Calculated properties

[SevenNet-l3i5+D3(BJ) (machine-learned potential)] As2Bi4Se3 (space group #164): polycrystalline shear modulus in the Voigt-Reuss-Hill approximation = 21.76 GPa, Hill Young's modulus EH = 57.17 GPa, elastic modulus C11 = 84.84 GPa, elastic modulus C12 = 34.15 GPa, elastic modulus C13 = 40.50 GPa, elastic modulus C33 = 63.47 GPa
[PBEsol] In2N4ScY (space group #99): polycrystalline shear modulus in the Voigt-Reuss-Hill approximation = 108.6 GPa, Hill Young's modulus EH = 270.8 GPa, elastic modulus C11 = 327.6 GPa, elastic modulus C12 = 73.01 GPa, elastic modulus C13 = 126.3 GPa
[SOGGA] CaH4Mg3N4 (space group #3): polycrystalline shear modulus in the Voigt-Reuss-Hill approximation = 27.45 GPa, Hill Young's modulus EH = 72.61 GPa, Γ-point frequency of the computational cell's topmost phonon branch = 3128 1/cm, νH = 0.323, polycrystalline P-wave velocity = 6.714 km s⁻¹, shear sound speed (polycrystalline) = 3.437 km s⁻¹
[SevenNet-l3i5 (machine-learned potential)] Ba2PtO4 (space group Cmmm): polycrystalline shear modulus in the Voigt-Reuss-Hill approximation = 33.07 GPa, Hill Young's modulus EH = 85.71 GPa, νH = 0.296, polycrystalline P-wave velocity = 4.269 km s⁻¹, shear sound speed (polycrystalline) = 2.299 km s⁻¹, Debye temperature (elastic) = 280.4 K
[SevenNet-l3i5 (machine-learned potential)] O5Sc2Sr3Te (space group #123): polycrystalline shear modulus in the Voigt-Reuss-Hill approximation = 35.89 GPa, Hill Young's modulus EH = 93.63 GPa, elastic modulus C11 = 145.8 GPa, elastic modulus C12 = 92.76 GPa, elastic modulus C13 = 46.15 GPa, elastic modulus C33 = 95.08 GPa
[PET-OMat-S (machine-learned potential)] ordered BeS0.5Se0.5 (space group #122): polycrystalline shear modulus in the Voigt-Reuss-Hill approximation = 59.33 GPa, Hill Young's modulus EH = 143.8 GPa, elastic modulus C11 = 141.0 GPa, elastic modulus C12 = 53.76 GPa, elastic modulus C13 = 54.88 GPa, elastic modulus C33 = 140.3 GPa
[PBEsol] BaFeOS (space group #11) (remark: doubtful: it relaxed to a cell whose proportions differ from the given one's by over 8%): polycrystalline shear modulus in the Voigt-Reuss-Hill approximation = 39.93 GPa, Hill Young's modulus EH = 99.88 GPa, Γ-point frequency of the computational cell's topmost phonon branch = 638.0 1/cm, highest spin moment of any atom = 2.662 μB, νH = 0.251, polycrystalline P-wave velocity = 4.690 km s⁻¹
[PBEsol] ordered HgS0.6Te0.4 (space group #119): polycrystalline shear modulus in the Voigt-Reuss-Hill approximation = 14.14 GPa, Hill Young's modulus EH = 38.87 GPa, elastic modulus C11 = 79.10 GPa, elastic modulus C12 = 32.91 GPa, elastic modulus C13 = 45.75 GPa, elastic modulus C33 = 58.76 GPa
[PBEsol] Ba3GeO5 (space group #215): polycrystalline shear modulus in the Voigt-Reuss-Hill approximation = 24.33 GPa, Hill Young's modulus EH = 66.09 GPa, elastic modulus C11 = 101.2 GPa, elastic modulus C12 = 66.23 GPa, elastic modulus C44 = 30.37 GPa, νH = 0.359
[PET-OMAD-S (machine-learned potential)] InGa2Sb3 (space group C2/m): polycrystalline shear modulus in the Voigt-Reuss-Hill approximation = 19.89 GPa, Hill Young's modulus EH = 51.70 GPa, νH = 0.300, calculated Vickers hardness (empirical relation) = 3.004 GPa, polycrystalline P-wave velocity = 3.529 km s⁻¹, shear sound speed (polycrystalline) = 1.888 km s⁻¹
[PET-OMat-S (machine-learned potential)] AlIn2N4Y (space group #111): polycrystalline shear modulus in the Voigt-Reuss-Hill approximation = 50.28 GPa, Hill Young's modulus EH = 133.4 GPa, elastic modulus C11 = 178.3 GPa, elastic modulus C12 = 109.1 GPa, elastic modulus C13 = 104.3 GPa, elastic modulus C33 = 166.4 GPa
[PET-MAD-S 1.6 (machine-learned potential)] CaCuPdZn (space group #160): polycrystalline shear modulus in the Voigt-Reuss-Hill approximation = 27.08 GPa, Hill Young's modulus EH = 70.35 GPa, elastic modulus C11 = 126.3 GPa, elastic modulus C12 = 55.89 GPa, elastic modulus C13 = 28.46 GPa, elastic modulus C33 = 74.85 GPa
[SevenNet-l3i5 (machine-learned potential)] ordered Y3GeTe1.5Se0.5 (space group #5): polycrystalline shear modulus in the Voigt-Reuss-Hill approximation = 25.70 GPa, Hill Young's modulus EH = 67.06 GPa, Γ-point frequency of the computational cell's topmost phonon branch = 193.3 1/cm, formation energy referenced to the Immm phases of Y3GeTe2 and Y3GeSe2 = 6.750 meV/atom, νH = 0.305, polycrystalline P-wave velocity = 3.996 km s⁻¹
[PBEsol] PtSiTi (space group #62): polycrystalline shear modulus in the Voigt-Reuss-Hill approximation = 105.0 GPa, Hill Young's modulus EH = 269.2 GPa, νH = 0.282, polycrystalline P-wave velocity = 5.791 km s⁻¹, shear sound speed (polycrystalline) = 3.190 km s⁻¹, Debye temperature (elastic) = 433.6 K
[PET-MAD-S 1.6 (machine-learned potential)] CGe3Si2Sn2 (space group #35): polycrystalline shear modulus in the Voigt-Reuss-Hill approximation = 41.42 GPa, Hill Young's modulus EH = 106.1 GPa, Γ-point frequency of the computational cell's topmost phonon branch = 574.4 1/cm, formation energy referenced to the Cmm2 phases of Sn2Si5C and Sn2Ge5C = -34.06 meV/atom, νH = 0.280, calculated Vickers hardness (empirical relation) = 6.254 GPa
[PET-MAD-S 1.6 (machine-learned potential)] PdSi5W4 (space group #123): polycrystalline shear modulus in the Voigt-Reuss-Hill approximation = 65.58 GPa, Hill Young's modulus EH = 178.8 GPa, elastic modulus C11 = 273.2 GPa, elastic modulus C12 = 159.1 GPa, elastic modulus C13 = 209.2 GPa, elastic modulus C33 = 269.4 GPa
[EAM (force field)] CoWMo6 (space group C2/m) (remark: not the ground state): polycrystalline shear modulus in the Voigt-Reuss-Hill approximation = 112.2 GPa, Hill Young's modulus EH = 291.0 GPa, Γ-point frequency of the computational cell's topmost phonon branch = 288.0 1/cm, νH = 0.297, polycrystalline P-wave velocity = 5.931 km s⁻¹, shear sound speed (polycrystalline) = 3.188 km s⁻¹
[MACE-MPA-0 (machine-learned potential)] GaK3O8P2 (space group #12): polycrystalline shear modulus in the Voigt-Reuss-Hill approximation = 35.82 GPa, Hill Young's modulus EH = 90.99 GPa, νH = 0.270, polycrystalline P-wave velocity = 5.913 km s⁻¹, shear sound speed (polycrystalline) = 3.319 km s⁻¹, Debye temperature (elastic) = 459.0 K
[PET-OMAD-S (machine-learned potential)] indium orthoniobate (space group #12): polycrystalline shear modulus in the Voigt-Reuss-Hill approximation = 41.31 GPa, Hill Young's modulus EH = 113.8 GPa, Γ-point frequency of the computational cell's topmost phonon branch = 874.4 1/cm, νH = 0.378, polycrystalline P-wave velocity = 6.319 km s⁻¹, shear sound speed (polycrystalline) = 2.801 km s⁻¹
[PBEsol] O2RbRh (space group #166): polycrystalline shear modulus in the Voigt-Reuss-Hill approximation = 73.08 GPa, Hill Young's modulus EH = 184.3 GPa, elastic modulus C11 = 276.4 GPa, elastic modulus C12 = 77.27 GPa, elastic modulus C13 = 69.93 GPa
[PBEsol] ordered Sc0.2Al0.8N (space group #119): polycrystalline shear modulus in the Voigt-Reuss-Hill approximation = 81.86 GPa, Hill Young's modulus EH = 214.4 GPa, elastic modulus C11 = 359.5 GPa, elastic modulus C12 = 49.11 GPa, elastic modulus C13 = 152.0 GPa
[PET-OMat-S (machine-learned potential)] Zr2CrN (space group P-3m1): polycrystalline shear modulus in the Voigt-Reuss-Hill approximation = 60.87 GPa, Hill Young's modulus EH = 153.5 GPa, Γ-point frequency of the computational cell's topmost phonon branch = 474.7 1/cm, νH = 0.261, polycrystalline P-wave velocity = 5.431 km s⁻¹, shear sound speed (polycrystalline) = 3.089 km s⁻¹
[PBEsol] TaNb3N4O4 (space group Cm): polycrystalline shear modulus in the Voigt-Reuss-Hill approximation = 66.58 GPa, Hill Young's modulus EH = 181.5 GPa, Γ-point frequency of the computational cell's topmost phonon branch = 918.5 1/cm, formation energy referenced to the C2/m phases of TaNO and NbNO = 4.359 meV/atom, νH = 0.363, polycrystalline P-wave velocity = 7.183 km s⁻¹
[PET-OMat-S (machine-learned potential)] Nb2Zn (space group #139): polycrystalline shear modulus in the Voigt-Reuss-Hill approximation = 54.62 GPa, Hill Young's modulus EH = 145.5 GPa, elastic modulus C11 = 196.1 GPa, elastic modulus C12 = 145.1 GPa, elastic modulus C13 = 100.8 GPa, elastic modulus C33 = 218.0 GPa